We ran RPBE on the (111) surface of UIn3 (Pm-3m) and found that its ΔE_H (RPBE) is 0.00 eV, its ΔE_CO* (RPBE) is -0.98 eV and its H adsorption energy minus CO adsorption energy (RPBE) is 0.98 eV.
We ran r2SCAN meta-GGA on the (10-12) surface of Rh7B3 (P63mc) and found that its γ_surf is 2.2 J/m².
When the (001) surface of Pd5TlAs (P4/mmm) is calculated with r2SCAN+rVV10, the γ_surf is 1.5 J/m².
We ran VASP (PBEsol with hybrid band edges) on Al-doped 4H-SiC (N_Al = 10^20.7 cm⁻³, T_growth = 1600 °C, anion share = 0.7) and found that its log10 p (cm^-3) is 17.24, its acceptor ionization energy E_A is 0.354 eV, its log10 of the compensating charge concentration in cm⁻³ is 19.99 and its supersaturation expressed as a chemical potential difference is 0.706 eV.
When GaAs containing 10^18.5 Zn atoms/cm³, grown at 520 °C and anion richness 0.5 (0 = anion-poor, 1 = anion-rich) is calculated with our DFT code (r2SCAN) (remark: in holes, at the solubility limit), the log10 doping limit (cm⁻³) is 20.22.
We ran r2SCAN meta-GGA on Ba4PdPt3 (#164) and found that its mass per unit volume is 8.41 g/cc, its cohesion energy is 4.47 eV atom⁻¹ and its electronic DOS g(E_F) is 0.24 per eV per atom.
When Cu: the Cu(111) surface with 2 Si and 2 H added, structure 203104 is calculated with our DFT code (PBEsol), the energy referenced to the starting point is -1.20 eV.
When Na4SiS4 (#114) is calculated with r2SCAN meta-GGA, the magnetic moment per atom is 0.0 Bohr magnetons per atom.
We ran r2SCAN+rVV10 on rock-salt YTe (Fm-3m) and found that its mass per unit volume is 6.22 g/cc, its energy above the convex hull of competing phases is 35 meV/atom, its cohesion energy is 4.97 eV atom⁻¹ and its electronic DOS g(E_F) is 0.56 per eV per atom.
When BaLa3PbBi (#129) is calculated with DFT (PBE), the magnetic moment per atom is 0.0 Bohr magnetons per atom.
We ran r2SCAN+rVV10 on a (100)-oriented surface of Cs3YAs2 (#72) and found that its valence band maximum below the vacuum level is 1.7 eV.
We ran our DFT code (r2SCAN) on a cubic GaN crystal with 10^15.8 magnesium atoms per cubic centimeter, grown at 900 °C and anion share 1 in a hydrogen ambient of 10^−1 bar and subsequently heat-treated at 800 °C (remark: hydrogen from H2 or its compound with the anion, whichever gives it the lower chemical potential) and found that its Fermi level position at 300 K is 0.250 eV and its acceptor ionization energy E_A is 0.127 eV.
When Zr4AuN2 (#139) is calculated with r2SCAN meta-GGA, the mass per unit volume is 8.76 g/cc, the energy above the convex hull of competing phases is 73 meV/atom, the cohesion energy is 6.41 eV atom⁻¹ and the electronic DOS g(E_F) is 0.51 per eV per atom.
When RbSnBr3 (#36) is calculated with r2SCAN+rVV10, the magnetic moment per atom is 0.0 Bohr magnetons per atom.
We ran DFT (PBE) on ThAuSi (P-6m2) and found that its magnetic moment per atom is 0.0 Bohr magnetons per atom.
We ran VASP (PBEsol with hybrid band edges) on GaAs:C with 25% GaP ([C] = 10^19.25 cm⁻³, T_growth = 725 °C, anion share 0) (remark: in holes, at the solubility limit) and found that its log10 doping limit (cm⁻³) is 15.12.